First-principles data

r2SCAN ΔSCF on r2SCAN+rVV10 geometries gives an O atom (bonded to C, and to Zn of the surface; accepting an H bond from O) of intact adsorbed hexafluoroacetylacetone (enol) on bare, unpassivated amorphous InGaZnO4 (coverage = 0.86/nm2) (remark: not checked against measurements; one small patch, and a learned potential made the glass; at best metastable, as a reacted form is lower; a bond of the surface opens) a core-level O 1s binding-energy shift (relative to O bonded to C in gaseous Hhfac) of -0.88 eV, an initial-state part of the O 1s shift (relative to O bonded to C in gaseous Hhfac) of 0.19 eV and a final-state (screening) part of the O 1s shift (relative to O bonded to C in gaseous Hhfac) of -1.07 eV.